Simulation summary

With r2SCAN+rVV10, we obtain for (0001)-oriented wurtzite-type AlN between Mo-terminated MoN(0001) electrodes at zero bias (8 cation planes thick, NiAs-type MoN strained to fit the film, abrupt single-domain model, planes counted from the interface that the polarization points away from) (remark: not checked against measurements) a mean cation Bader charge in cation plane 7 of 2.40 e and a mean cation Bader charge in cation plane 8 of 2.14 e.
Calculations on a short-circuited Rh(110)/Hf₀.₅Zr₀.₅O₂(001)/Rh(110) capacitor with a polar Pca2_1 film (8 cation planes thick, ordered alloy, fcc Rh strained to fit the film, abrupt single-domain model, polarization counted from cubic fluorite, polarized from bottom to top, with one O vacancy in the outermost layer at the bottom interface, one per 79 Å², neutral cell, planes counted from the interface that the polarization points away from) with r2SCAN+rVV10 (remark: not checked against measurements) yield a mean cation Bader charge in cation plane 7 of 2.67 e and a mean cation Bader charge in cation plane 8 of 2.44 e.
Calculations on a short-circuited Mo(110)/Hf₀.₅Zr₀.₅O₂(001)/Mo(110) capacitor with a polar Pca2_1 film (8 cation planes thick, ordered alloy, bcc Mo strained to fit the film, abrupt single-domain model, polarization counted from cubic fluorite, with 1/2 O removed for each outermost cation at its top interface, polarized away from the top interface, planes counted from the interface that the polarization points away from) with r2SCAN+rVV10 (remark: not checked against measurements) yield a mean cation Bader charge in cation plane 7 of 2.66 e and a mean cation Bader charge in cation plane 8 of 2.26 e.
With r2SCAN+rVV10, we obtain for a wurtzite AlN (0001) film sandwiched between short-circuited NbO₂-terminated SrNbO₃(001) electrodes (8 cation planes thick, cubic perovskite SrNbO3 strained to fit the film, abrupt single-domain model, planes counted from the interface that the polarization points away from) (remark: not checked against measurements; the electrode is strained by up to 5.7%; an electrode reconstructed) a mean cation Bader charge in cation plane 7 of 2.39 e and a mean cation Bader charge in cation plane 8 of 2.32 e.
Calculations on a short-circuited thin-film capacitor of (001)-oriented P4mm PbTiO₃ contacted by the SrO planes of two SrRuO₃(001) electrodes (17 cation planes thick, ending in TiO2, cubic perovskite SrRuO3 strained to fit the film, abrupt single-domain model, with Al in place of all the outermost cations at its top interface, polarized toward the top interface, planes counted from the interface that the polarization points away from) with r2SCAN+rVV10 (remark: not checked against measurements) yield a mean cation Bader charge in cation plane 7 of 2.30 e, a mean cation Bader charge in cation plane 8 of 1.43 e, a mean cation Bader charge in cation plane 9 of 2.30 e, a mean cation Bader charge in cation plane 10 of 1.43 e, a mean cation Bader charge in cation plane 11 of 2.30 e and a mean cation Bader charge in cation plane 12 of 1.43 e.
With r2SCAN+rVV10, we obtain for a wurtzite Zn₀.₆₇Mg₀.₃₃O(0001) film sandwiched between Nb-terminated NbN(111) electrodes under short-circuit conditions (8 cation planes thick, ordered alloy with zigzag chains of the rarer cation, rock-salt NbN strained to fit the film, single domain, planes counted from the interface that the polarization points away from) (remark: not checked against measurements; an interface reacted) a mean cation Bader charge in cation plane 7 of 1.17 e and a mean cation Bader charge in cation plane 8 of 0.72 e.
With r2SCAN+rVV10, we obtain for a wurtzite Al₀.₆₇Sc₀.₃₃N(0001) film sandwiched between Al-terminated RuAl(001) electrodes under short-circuit conditions (8 cation planes thick, ordered alloy with zigzag chains of the rarer cation, CsCl-type RuAl strained to fit the film, abrupt single-domain model, planes counted from the interface that the polarization points away from) (remark: not checked against measurements; the electrode is strained by up to 5.5%) a mean cation Bader charge in cation plane 7 of 2.22 e and a mean cation Bader charge in cation plane 8 of 1.95 e.
Calculations on a shorted capacitor of polar (Pca21) HfO2 (001) between Ni-ended NiSi2(001) electrodes (8 cation planes thick, fluorite-type NiSi2 strained to fit the film, abrupt single-domain model, polarization counted from cubic fluorite, planes counted from the interface that the polarization points away from) with r2SCAN+rVV10 (remark: not checked against measurements; the electrode is strained by up to 6.7%) yield a mean cation Bader charge in cation plane 7 of 2.66 e and a mean cation Bader charge in cation plane 8 of 2.45 e.
Calculations on a shorted capacitor of wurtzite Al0.67Sc0.33N (0001) between Pt(111) electrodes (8 cation planes thick, ordered alloy with zigzag chains of the rarer cation, fcc Pt strained to fit the film, abrupt single-domain model, with 2/3 N added for each outermost cation at its top interface, polarized away from the top interface, planes counted from the interface that the polarization points away from) with r2SCAN+rVV10 (remark: not checked against measurements; an electrode reconstructed) yield a mean cation Bader charge in cation plane 7 of 2.23 e and a mean cation Bader charge in cation plane 8 of 2.19 e.
With r2SCAN+rVV10, we obtain for a short-circuited capacitor of tetragonal P4mm KNbO₃(001) with TiN(001) electrodes (17 cation planes thick, ending in KO, rock-salt TiN strained to fit the film, abrupt single-domain model, polarity named as it started, planes counted from the interface that the polarization points away from) (remark: not checked against measurements; the electrode is strained by up to 6.0%; the film lost most of its polarization as it relaxed) a mean cation Bader charge in cation plane 7 of 0.83 e, a mean cation Bader charge in cation plane 8 of 2.82 e, a mean cation Bader charge in cation plane 9 of 0.83 e, a mean cation Bader charge in cation plane 10 of 2.80 e, a mean cation Bader charge in cation plane 11 of 0.83 e and a mean cation Bader charge in cation plane 12 of 2.81 e.
Calculations on a polar tetragonal (P4mm) PbTiO₃(001) slab between the (001) faces of two short-circuited platinum electrodes (25 cation planes thick, ending in TiO2, fcc Pt strained to fit the film, abrupt single-domain model, planes counted from the interface that the polarization points away from) with r2SCAN+rVV10 (remark: not checked against measurements) yield a mean cation Bader charge in cation plane 7 of 2.29 e, a mean cation Bader charge in cation plane 8 of 1.43 e, a mean cation Bader charge in cation plane 9 of 2.29 e, a mean cation Bader charge in cation plane 10 of 1.43 e, a mean cation Bader charge in cation plane 11 of 2.29 e and a mean cation Bader charge in cation plane 12 of 1.43 e.
With r2SCAN+rVV10, we obtain for a short-circuited Ru(0001)/HfO₂(001)/Ru(0001) capacitor with a polar Pca2_1 film (8 cation planes thick, hcp Ru strained to fit the film, abrupt single-domain model, polarization counted from cubic fluorite, planes counted from the interface that the polarization points away from) (remark: not checked against measurements; the electrode is strained by up to 6.4%) a mean cation Bader charge in cation plane 7 of 2.65 e and a mean cation Bader charge in cation plane 8 of 2.42 e.
With r2SCAN+rVV10, we obtain for a shorted capacitor of wurtzite Al0.67Sc0.33N (0001) on Ti-ended TiN(111) and under Ru(0001) (8 cation planes thick, ordered alloy with zigzag chains of the rarer cation, rock-salt TiN and hcp Ru strained to fit the film, abrupt single-domain model, polarized away from the top interface, planes counted from the interface that the polarization points away from) (remark: not checked against measurements; the bottom electrode is strained by up to 5.6%) a mean cation Bader charge in cation plane 7 of 2.22 e and a mean cation Bader charge in cation plane 8 of 1.76 e.
With r2SCAN+rVV10, we obtain for a wurtzite AlN(0001) film sandwiched between Si-terminated CoSi₂(111) electrodes under short-circuit conditions (8 cation planes thick, fluorite-type CoSi2 strained to fit the film, abrupt single-domain model, planes counted from the interface that the polarization points away from) (remark: not checked against measurements; an electrode reconstructed) a mean cation Bader charge in cation plane 7 of 2.40 e and a mean cation Bader charge in cation plane 8 of 2.29 e.
Calculations on a shorted capacitor of wurtzite AlN (0001) between Zr(0001) electrodes (8 cation planes thick, hcp Zr strained to fit the film, single domain, planes counted from the interface that the polarization points away from) with r2SCAN+rVV10 (remark: not checked against measurements; an electrode reconstructed; an interface reacted) yield a mean cation Bader charge in cation plane 7 of 2.40 e and a mean cation Bader charge in cation plane 8 of 1.55 e.
Calculations on a shorted capacitor of tetragonal (P4mm) BaTiO3 (001) between Ir-ended IrAl(001) electrodes (17 cation planes thick, ending in TiO2, CsCl-type IrAl strained to fit the film, abrupt single-domain model, planes counted from the interface that the polarization points away from) with r2SCAN+rVV10 (remark: not checked against measurements; the electrode is strained by up to 6.2%) yield a mean cation Bader charge in cation plane 7 of 2.29 e, a mean cation Bader charge in cation plane 8 of 1.56 e, a mean cation Bader charge in cation plane 9 of 2.30 e, a mean cation Bader charge in cation plane 10 of 1.56 e, a mean cation Bader charge in cation plane 11 of 2.30 e and a mean cation Bader charge in cation plane 12 of 1.56 e.
With r2SCAN+rVV10, we obtain for a short-circuited capacitor of tetragonal P4mm BaTiO₃(001) with TiN(001) electrodes (16 cation planes thick, ending in TiO2 below and BaO above, rock-salt TiN strained to fit the film, abrupt single-domain model, polarized away from the top interface, planes counted from the interface that the polarization points away from) (remark: not checked against measurements; the electrode is strained by up to 6.1%) a mean cation Bader charge in cation plane 7 of 1.56 e, a mean cation Bader charge in cation plane 8 of 2.27 e, a mean cation Bader charge in cation plane 9 of 1.56 e, a mean cation Bader charge in cation plane 10 of 2.28 e, a mean cation Bader charge in cation plane 11 of 1.56 e and a mean cation Bader charge in cation plane 12 of 2.28 e.
Calculations on (0001)-oriented wurtzite-type Al₀.₆₇Sc₀.₃₃N between B-terminated ZrB₂(0001) electrodes at zero bias (8 cation planes thick, ordered alloy with zigzag chains of the rarer cation, AlB2-type ZrB2 strained to fit the film, abrupt single-domain model, planes counted from the interface that the polarization points away from) with r2SCAN+rVV10 (remark: not checked against measurements) yield a mean cation Bader charge in cation plane 7 of 2.23 e and a mean cation Bader charge in cation plane 8 of 2.19 e.
With r2SCAN+rVV10, we obtain for a polar tetragonal (P4mm) BaTiO₃(001) slab between the (001) faces of two short-circuited platinum electrodes (16 cation planes thick, ending in TiO2 below and BaO above, fcc Pt strained to fit the film, abrupt single-domain model, polarized toward the top interface, planes counted from the interface that the polarization points away from) (remark: not checked against measurements) a mean cation Bader charge in cation plane 7 of 2.28 e, a mean cation Bader charge in cation plane 8 of 1.56 e, a mean cation Bader charge in cation plane 9 of 2.28 e, a mean cation Bader charge in cation plane 10 of 1.56 e, a mean cation Bader charge in cation plane 11 of 2.28 e and a mean cation Bader charge in cation plane 12 of 1.57 e.
With r2SCAN+rVV10, we obtain for a wurtzite Al₀.₆₇Sc₀.₃₃N(0001) film sandwiched between Ta-terminated TaN(111) electrodes under short-circuit conditions (8 cation planes thick, ordered alloy with zigzag chains of the rarer cation, rock-salt TaN strained to fit the film, abrupt single-domain model, planes counted from the interface that the polarization points away from) (remark: not checked against measurements; the electrode is strained by up to 5.4%) a mean cation Bader charge in cation plane 7 of 2.22 e and a mean cation Bader charge in cation plane 8 of 1.68 e.